First-principles data

We ran r2SCAN on La2IrPt3Si4 [No. 115] and found that its density of states N(E) averaged over approximately E_F ± 0.4 eV is 0.456 states/eV per atom.
When tin at the germanium position (site 2 of 2) in La5Ge2Te [No. 69] (1 out of 8) is calculated with PBEsol, the density of states N(E) averaged over approximately E_F ± 0.4 eV is 1.155 states/eV per atom.
When ruthenium at the tantalum position (6-fold site) in Ta4AlC3 MAX phase (3.12% Ru doping) is calculated with HISS, the density of states N(E) averaged over approximately E_F ± 0.4 eV is 0.235 states/eV per atom.
We ran PBEsol on lutetium at the yttrium position in YFeC [No. 131] (1 out of 8) and found that its density of states N(E) averaged over approximately E_F ± 0.4 eV is 0.758 states/eV per atom, its near-E_F spin polarization is -31.44 %, its M_tot per cell is 8.955 Bohr magnetons and its largest local spin magnetic moment μ_spin is 1.198 Bohr magnetons.
We ran HSE06 on a neutral platinum vacancy defect (site 1 of 3) in Pt5Ag [No. 123] (periodic cell with 24 atoms) and found that its density of states N(E) averaged over approximately E_F ± 0.4 eV is 0.706 states/eV per atom.
When scandium at the iridium position in IrSn2 [No. 225] (1 out of 8) is calculated with PBEsol, the density of states N(E) averaged over approximately E_F ± 0.4 eV is 0.481 states/eV per atom.
When TaMo3S6Se2 [No. 187] is calculated with r2SCAN+D3(BJ)+SOC, the density of states N(E) averaged over approximately E_F ± 0.4 eV is 0.178 states/eV per atom.
When Bi substituting for Sn in LaPt3Sn [P2] (1 in 6) is calculated with SCAN+rVV10, the density of states N(E) averaged over approximately E_F ± 0.4 eV is 0.392 states/eV per atom.
When tin at the sulfur position in 2H-tantalum(IV) sulfide (2.78% Sn doping) is calculated with optPBE-vdW (remark: doubtful: the cells may differ in a second way, such as a distortion that only some of them made, so their differences needn't come from the stated change), the density of states N(E) averaged over approximately E_F ± 0.4 eV is 0.519 states/eV per atom.
We ran HSE06 on tin at the antimony position in Sc4SbTe3 [No. 65] (1 out of 4) and found that its density of states N(E) averaged over approximately E_F ± 0.4 eV is 0.515 states/eV per atom.
We ran LDA on a neutral selenium vacancy defect (next to 1 Ta and 2 W) in TaW2S4Se2 [No. 8] (periodic cell with 27 atoms) and found that its density of states N(E) averaged over approximately E_F ± 0.4 eV is 0.399 states/eV per atom.
We ran BEEF-vdW on Ti2GaC [No. 166] and found that its density of states N(E) averaged over approximately E_F ± 0.4 eV is 0.418 states/eV per atom.
We ran r2SCAN on La substituting for Ba in Ba2Pt3ZnSi4 [C222] (1 in 6) and found that its density of states N(E) averaged over approximately E_F ± 0.4 eV is 0.421 states/eV per atom.
When Pt10PbGeP2 [I4/mmm] is calculated with PBEsol, the density of states N(E) averaged over approximately E_F ± 0.4 eV is 0.418 states/eV per atom and the maximum zone-centre vibrational frequency of the computational cell is 351.4 cm^-1.
When Nb6Cu7 [No. 166] is calculated with PBEsol, the density of states N(E) averaged over approximately E_F ± 0.4 eV is 0.986 states/eV per atom, the polycrystalline shear modulus in the Voigt-Reuss-Hill approximation is 76.83 GPa, the Hill-averaged Young's modulus is 202.7 GPa, the C11 is 286.1 GPa, the C12 is 145.6 GPa and the C13 is 124.5 GPa.
When N substituting for O in Hf2O [Pnnm] (1 in 8) is calculated with HSE06, the density of states N(E) averaged over approximately E_F ± 0.4 eV is 0.250 states/eV per atom.
When KRbCo4Se4 [No. 65] is calculated with HSE06, the density of states N(E) averaged over approximately E_F ± 0.4 eV is 0.149 states/eV per atom, the near-E_F spin polarization is -99.92 % and the largest local spin magnetic moment μ_spin is 2.355 Bohr magnetons.
We ran LDA on AgSbH6 [Fm-3m] and found that its density of states N(E) averaged over approximately E_F ± 0.4 eV is 0.135 states/eV per atom.
We ran AM05 on strontium at the molybdenum position (site 1 of 2) in molybdenum mononitride [No. 194] (1 out of 16) and found that its density of states N(E) averaged over approximately E_F ± 0.4 eV is 0.405 states/eV per atom.
We ran PBEsol on Sb substituting for Sc in ScZrN2 [P4/mmm] (1 in 8) and found that its density of states N(E) averaged over approximately E_F ± 0.4 eV is 0.225 states/eV per atom.
When hafnium at the titanium position (site 1 of 3) in Ti5Ta3C4 [No. 160] (1 out of 20) is calculated with HSE06, the density of states N(E) averaged over approximately E_F ± 0.4 eV is 0.434 states/eV per atom.
When tin at the arsenic position (site 2 of 2) in Sc8As3Se4 [No. 12] (1 out of 6) is calculated with BLYP, the density of states N(E) averaged over approximately E_F ± 0.4 eV is 0.530 states/eV per atom.
When Ti2In5 [P4/mbm] is calculated with HSEsol, the density of states N(E) averaged over approximately E_F ± 0.4 eV is 0.487 states/eV per atom.
We ran SOGGA on neutral uranium on the tungsten site in U2W [No. 139] (periodic cell with 27 atoms) and found that its density of states N(E) averaged over approximately E_F ± 0.4 eV is 2.121 states/eV per atom.